[PBEsol] Ti_1 on W(211) (remark: the same calculation in r2SCAN+rVV10 missed its lab check on metal adatoms): energy change on adsorbing an isolated atom on the surface (negative if bound) = -6.495 eV
[r2SCAN+rVV10] a single Pt adatom on monolayer 1T-SnS2 (remark: this method missed its lab check on metal adatoms): energy change on adsorbing an isolated atom on the surface (negative if bound) = -4.972 eV
[RPBE] single nickel adatom on silver (111) subjected to 1.5% in-plane biaxial compression (remark: the same calculation in r2SCAN+rVV10 missed its lab check on metal adatoms): energy change on adsorbing an isolated atom on the surface (negative if bound) = -2.012 eV
[RPBE] a single Ni adatom on Mo(100) (remark: the same calculation in r2SCAN+rVV10 missed its lab check on metal adatoms): energy change on adsorbing an isolated atom on the surface (negative if bound) = -4.363 eV
[PBEsol] Ag_1 on Ir(110) (remark: the same calculation in r2SCAN+rVV10 missed its lab check on metal adatoms): energy change on adsorbing an isolated atom on the surface (negative if bound) = -3.455 eV
[r2SCAN+rVV10] lone Co adatom on the Ti-alloyed Al(111) surface, with Ti in 25% of top-layer sites (remark: this method missed its lab check on metal adatoms; the adatom is metastable, as it's lower once it enters or rearranges the surface; functionals disagree on its spin; the added element's arrangement is assumed): energy change on adsorbing an isolated atom on the surface (negative if bound) = -3.180 eV
[rev-vdW-DF2] single gold adatom on the chlorine-terminated (111) surface of silicon (one chlorine atom per top-layer atom) (remark: the same calculation in r2SCAN+rVV10 missed its lab check on metal adatoms; the adatom is metastable, as it's lower once it enters or rearranges the surface): energy change on adsorbing an isolated atom on the surface (negative if bound) = -0.739 eV
[RPBE] Zn_1 on Cu(100) (remark: the same calculation in r2SCAN+rVV10 missed its lab check on metal adatoms): energy change on adsorbing an isolated atom on the surface (negative if bound) = -0.841 eV
[RPBE] a single Fe adatom on Rh(110) (remark: the same calculation in r2SCAN+rVV10 missed its lab check on metal adatoms): energy change on adsorbing an isolated atom on the surface (negative if bound) = -4.199 eV
[RPBE] a single Ga adatom on Zn(0001) (remark: the same calculation in r2SCAN+rVV10 missed its lab check on metal adatoms): energy change on adsorbing an isolated atom on the surface (negative if bound) = -1.471 eV
[r2SCAN+rVV10] a single Pt adatom on monolayer 1T-HfS2 (remark: this method missed its lab check on metal adatoms): energy change on adsorbing an isolated atom on the surface (negative if bound) = -4.627 eV
[RPBE] a single Co adatom on Ni(100) (remark: the same calculation in r2SCAN+rVV10 missed its lab check on metal adatoms): energy change on adsorbing an isolated atom on the surface (negative if bound) = -3.555 eV
[PBEsol] In_1 on Mg(0001) (remark: the same calculation in r2SCAN+rVV10 missed its lab check on metal adatoms): energy change on adsorbing an isolated atom on the surface (negative if bound) = -2.136 eV
[HSE06+D3(BJ)//r2SCAN+rVV10] lone Na adatom on pristine Ge(100) (asymmetric dimers, p(2×2) periodicity) (remark: the same calculation in r2SCAN+rVV10 missed its lab check on metal adatoms; it lies within the top layers, so is no ordinary adatom; may depend on the cell and k-mesh): energy change on adsorbing an isolated atom on the surface (negative if bound) = -2.013 eV
[r2SCAN+rVV10] a single Ta adatom on monolayer h-BN (remark: this method missed its lab check on metal adatoms; functionals disagree on its spin): energy change on adsorbing an isolated atom on the surface (negative if bound) = -0.804 eV
[HSE06+D3(BJ)//r2SCAN+rVV10] single Nb adatom on monolayer WSe2 (remark: the same calculation in r2SCAN+rVV10 missed its lab check on metal adatoms; the adatom is metastable, as it's lower once it enters or rearranges the surface): energy change on adsorbing an isolated atom on the surface (negative if bound) = -1.930 eV
[RPBE] individual tungsten adatom on a two-monolayer pseudomorphic molybdenum film on Ta(110) (remark: the same calculation in r2SCAN+rVV10 missed its lab check on metal adatoms; the added element's arrangement is assumed): energy change on adsorbing an isolated atom on the surface (negative if bound) = -5.954 eV
[RPBE] lone W adatom on the Ge-alloyed Ru(0001) surface, with Ge in 25% of top-layer sites (remark: the same calculation in r2SCAN+rVV10 missed its lab check on metal adatoms; the added element's arrangement is assumed): energy change on adsorbing an isolated atom on the surface (negative if bound) = -5.759 eV
[HSE06+D3(BJ)//r2SCAN+rVV10] Ta/β-Si3N4(0001) (single adatom, clean surface) (remark: the same calculation in r2SCAN+rVV10 missed its lab check on metal adatoms; the surface is metastable, as it has a lower form): energy change on adsorbing an isolated atom on the surface (negative if bound) = -8.812 eV
[HSE06+D3(BJ)//r2SCAN+rVV10] a single Na adatom on bare GaN(10-10) (remark: the same calculation in r2SCAN+rVV10 missed its lab check on metal adatoms): energy change on adsorbing an isolated atom on the surface (negative if bound) = -1.669 eV
[r2SCAN+rVV10] a single Pb adatom on monolayer 1T-PtSe2 (remark: this method missed its lab check on metal adatoms; may depend on the cell and k-mesh): energy change on adsorbing an isolated atom on the surface (negative if bound) = -1.559 eV
[PBEsol] a single Ta adatom on Ti(0001) under 1.5% of biaxial compression (remark: the same calculation in r2SCAN+rVV10 missed its lab check on metal adatoms; the program warned about an electronic state; functionals disagree on its spin): energy change on adsorbing an isolated atom on the surface (negative if bound) = -6.972 eV
[RPBE] a single Ga adatom on θ-TaN(0001), with a full layer of NH in the places of the next N (remark: the same calculation in r2SCAN+rVV10 missed its lab check on metal adatoms; an idealized termination): energy change on adsorbing an isolated atom on the surface (negative if bound) = -1.667 eV